DFT results

Ti$_{2}$SnGeO$_{8}$ (Cmm2) by LDA → electron effective mass 1.35 electron masses